DFT results

crystal & symmetry & method & average volume per atom [Å3/atom] \\
\hline
Cu$_{8}$Ge & I4/mmm, no. 139 & GGA-PBEsol & 11.7 \\
W31Sn & Fm-3m & r²SCAN & 16.0 \\
Ho$_{2}$MgGe$_{2}$ & P4/mbm, no. 127 & r²SCAN & 21.9 \\
W24Mo7Si & Fm-3m & r²SCAN & 15.7 \\